Calculated properties

SevenNet-l3i5 (machine-learned potential) predicts that NbTi₂CN₂ [#107] has a shear modulus (Hill average) of 149.4 GPa, a Young's modulus (Hill average) of 377.3 GPa, an elastic constant C11 of 469.9 GPa, an elastic constant C12 of 211.1 GPa, an elastic constant C13 of 137.6 GPa and an elastic constant C33 of 474.6 GPa.
PET-OMAD-S (machine-learned potential) predicts that TaNi2Ga [Fm-3m] has a shear modulus (Hill average) of 32.58 GPa, a Young's modulus (Hill average) of 92.66 GPa, an elastic constant C11 of 209.3 GPa, an elastic constant C12 of 191.7 GPa, an elastic constant C44 of 71.83 GPa and a Poisson's ratio (Hill average) of 0.422.
PET-OMAD-S (machine-learned potential) predicts that CdHgSeTe [R3m] has a shear modulus (Hill average) of 12.02 GPa, a Young's modulus (Hill average) of 33.12 GPa, an elastic constant C11 of 68.02 GPa, an elastic constant C12 of 37.50 GPa, an elastic constant C13 of 31.10 GPa and an elastic constant C33 of 69.74 GPa.
PET-OMAD-S (machine-learned potential) gives zinc-blende AlP [F-43m] a shear modulus (Hill average) of 42.87 GPa, a Young's modulus (Hill average) of 109.7 GPa, an elastic constant C11 of 121.3 GPa, an elastic constant C12 of 63.66 GPa, an elastic constant C44 of 55.98 GPa and a highest zone-centre vibration of the computed cell of 431.8 cm⁻¹.
MACE-MPA-0 (machine-learned potential) predicts that lutetium palladium germanide (LuPdGe) [#186] has a shear modulus (Hill average) of 38.97 GPa, a Young's modulus (Hill average) of 104.8 GPa, an elastic constant C11 of 188.3 GPa, an elastic constant C12 of 120.6 GPa, an elastic constant C13 of 77.63 GPa and an elastic constant C33 of 127.1 GPa.
PET-OMAD-S (machine-learned potential) gives chalcopyrite GaLiTe₂ (at 1 GPa) a shear modulus (Hill average) of 13.09 GPa, a Young's modulus (Hill average) of 34.75 GPa, an elastic constant C11 of 44.70 GPa, an elastic constant C12 of 25.76 GPa, an elastic constant C13 of 28.74 GPa and an elastic constant C33 of 46.72 GPa.
PBEsol gives ilmenite SnMgO₃ a shear modulus (Hill average) of 78.68 GPa, a Young's modulus (Hill average) of 201.4 GPa, an elastic constant C11 of 288.9 GPa, an elastic constant C12 of 124.2 GPa and an elastic constant C13 of 83.63 GPa.
MACE-MPA-0 (machine-learned potential) predicts that WSiC2 [R3m] has a shear modulus (Hill average) of 87.19 GPa, a Young's modulus (Hill average) of 224.4 GPa, an elastic constant C11 of 317.0 GPa, an elastic constant C12 of 85.49 GPa, an elastic constant C13 of 123.5 GPa and an elastic constant C33 of 282.1 GPa.